DFT results

At the DFT-r2SCAN level, an In atom (bonded to 5 O and 1 H; to 5 O without the defect; 2.24 Å from the defect) at an O vacancy holding one H (charge -1; as H on metal; the missing O was bonded to 2 Ga and 1 Zn; nearest metals In at 2.0 Å, In at 2.1 Å, In at 2.4 Å, Ga at 2.8 Å and Ga at 3.5 Å) in amorphous InGaZnO4 (remark: not checked against measurements; a learned potential made the glass; it may ionize in a larger cell; metals trap two of the electrons, and in HSE06 such forms are almost never as stable as charge +1; without the cell's charged background, about 0.2 eV higher per unit of positive charge; with the core hole its sign may differ) shows an initial-state In 1s binding-energy shift (relative to its element's mean in the defect-free film) of -0.06 eV and an initial-state In 1s binding-energy shift (relative to the same atom without the defect) of -0.47 eV.